[PBEsol on HSE06 geometries] hexagonal lanthanum(III) oxide (P-3m1), Hf_La-Zr_La complex, charge +1, spin 1/2, about Cs symmetry, nucleus: La with 7 O at 2.38 to 2.89 Å, 3.49 Å from the atom with the most spin, mean of 2 alike (remark: this charge is never the stable one; the isotropic part lacks core polarization): ¹³⁹La isotropic hyperfine coupling constant = 28.4 MHz, anisotropic HF constant b of ¹³⁹La (defined by A∥ = a + 2b) = 6.11 MHz